ωB97M-V without VV10//ωB97X-D3(BJ) gives gaseous GeHMe2 (name: hydridodimethylgermanium) (remark: not checked against measurements) a mean static electronic polarisability of 9.31 Å3. ωB97M-V without VV10//ωB97X-D3(BJ) gives gaseous Mo(NtBu)(NMe2) (name: (tert-butylimido)(dimethylamido)molybdenum) (remark: not checked against measurements) a mean static electronic polarisability of 22.5 Å3. ωB97M-V without VV10//ωB97X-D3(BJ) gives gaseous CoEt(CO)3 (name: tricarbonyl(ethyl)cobalt) (remark: not checked against measurements) a mean static electronic polarisability of 14.8 Å3. ωB97M-V without VV10//ωB97X-D3(BJ) gives gaseous MnMe(CO)4 (name: tetracarbonyl(methyl)manganese) (remark: not checked against measurements) a mean static electronic polarisability of 15.6 Å3.